First-principles data

| formula | symmetry | system | method | calculated band gap Eg [eV] |
|---|---|---|---|---|
| ordered RbTe0.75Se0.25 | Pm | in the unit cell of Cs4Te3Se | Hartree-Fock | 7.06 |